DFT results

- gallium tantalate in C2, #5: MACE-MPA-0 (machine-learned potential) volume 16.7 Å³/atom
- zinc silicon nitride in P6̄m2, #187: r2SCAN+D3(BJ) lattice constant a 3.122 Å, lattice constant c 5.406 Å, density 4.422 g/cm³, mean distance to the nearest neighbour 1.802 Å
- Ca2ZrTiO4S2 in I4mm: PBE volume 16.9 Å³/atom
- RhCo in P6̄m2, #187: PBE bulk modulus 217 GPa
- RbKCa₂F₆ in Fm3̄m, #225, +1% strain applied along the [001] axis: PBE mean electron effective mass 0.54 m_e
- Ba3TaHf2O9 in P4/mmm: PBE density of states within about 0.4 eV of the Fermi level 0.150 states/eV per atom
- HfTaNb₅N₇ in Cm, #8: PBE formation energy -1.30 eV/atom
- NbWS₄, nanosheet: PBE mean distance to the nearest neighbour 2.432 Å, height between the outermost atoms 3.142 Å, lattice constant a 3.276 Å, lattice constant b 5.687 Å, mean distance from the W site to its 6 nearest neighbours 2.430 Å
- A-type scandium oxide: PBE calculated band gap 3.50 eV; vs experimental value: Sc2O3 (Ia-3): band gap 6.0 eV (approximate)
- orthorhombic magnesium tin nitride: PBEsol lowest optical phonon at the zone centre (negative if imaginary) 107.9 cm⁻¹
- Na₂CoSnO₄ in C2/m, #12: PBE largest spin moment on one atom 2.569 μB
- TaBGe₂ in P3m1, #156: PET-OMat-S (machine-learned potential) volume 17.4 Å³/atom
- SnGeO₄ in Cmmm, #65, (001) biaxial strain, ε = +1.5%: MACE-MPA-0 (machine-learned potential) energy relative to the unstrained cell 4.475 meV/atom, mean in-plane stress, positive in tension 4.168 GPa
- Al₂NP in P4̄m2, #115, lattice fixed to that of Ga₂NP: r2SCAN (remark: doubtful) density of states within about 0.2 eV of the Fermi level 0.035 states/eV per atom
- ZrTiSi₂ in Pmmm, #47: PBE formation energy -0.52 eV/atom
- K₂TaNbO₆ in P4/mmm, #123, +2.4% axial strain along [001] at fixed cross-section: HSE06 calculated smallest direct gap 3.131 eV
- Al₄As₃Sb in Cm, #8, (010) biaxial strain, ε = +4.5%: GW (G0W0 from PBE) calculated smallest direct gap 1.141 eV
- Fe₃Co₂Ni in Cmmm, #65, biaxially strained by +3% in the (001) plane, cell otherwise fixed: EAM (force field) (remark: doubtful: it relaxed to a cell whose proportions differ from the given one's by over 8%) energy relative to the unstrained cell 21.35 meV/atom, mean in-plane stress, positive in tension 9.532 GPa
- W₂Mo₂S₇Se in Pm, #6, -3% strain applied along the [010] axis: GFN1-xTB (tight binding) hole mass (harmonic mean over directions) 0.975 m_e, energy relative to the unstrained cell 9.052 meV/atom, uniaxial stress, positive in tension -5.711 GPa
- scandium niobate in Cmmm, #65: r2SCAN formation energy -3.35 eV/atom
- ZnMn2O4 in Imma: PBE lattice constant a 5.864 Å, lattice constant b 5.972 Å, lattice constant c 8.712 Å, density 5.208 g/cm³, mean distance to the nearest neighbour 1.959 Å, shortest distance from O to its first shell of neighbours 1.917 Å; vs experimental value: ZnMn2O4 (hetaerolite, I41/amd): density 5.2 g/cm³
- TiVS₂Se₂ in P3m1, #156: PBE+D3(BJ) formation energy -0.97 eV/atom
- Rb₂ZnCoCl₆ in P3̄m1, #164: SevenNet-l3i5 (machine-learned potential) formation energy -1.35 eV/atom
- Mg₆P₃As in R3̄m, #166: PBEsol mean electron effective mass 0.29 m_e
- Tc₂N in P6₃/mmc, #194: PET-MAD-S 1.6 (machine-learned potential) formation energy -0.24 eV/atom
- lead metastannate in Pm3̄m, #221, lattice fixed to that of PbTiO₃: PBE bulk modulus 234 GPa
- TiZrGe₂ in P6̄m2, #187: PBE density of states at the Fermi level 0.868 states/eV per atom, mean Fermi velocity 3.558 10⁵ m/s
- Ca₄PdO₆ in R3̄c, #167, (0001) biaxial strain, ε = -3.6%: PET-MAD-S 1.6 (machine-learned potential) volume 12.0 Å³/atom
- BVCSn in R3m, #160: LDA volume 12.2 Å³/atom
- Mn₃Fe₃Si₂ in P6̄m2, #187: r2SCAN net magnetic moment 1.56 μB/atom
- Sn₃GeO₄ in P2₁, #4: rev-vdW-DF2 lattice constant a 3.863 Å, lattice constant b 11.78 Å, lattice constant c 6.410 Å, density 5.609 g/cm³, mean distance to the nearest neighbour 2.049 Å, β of the conventional cell 90.23 °
- Mn₉CdZn₂O₁₆ in C2, #5: PBE+U volume 11.8 Å³/atom